Calculated properties

Formula  Symmetry  System  Method  Largest lasting moment of a d shell in the paramagnet [μB]  Largest instantaneous moment of a d shell [μB]  Mass enhancement of the quasiparticles
HgNi  Pm-3m  -2.25% biaxial strain in the (001) plane  PBEsol+DMFT  0.101  0.926  1.541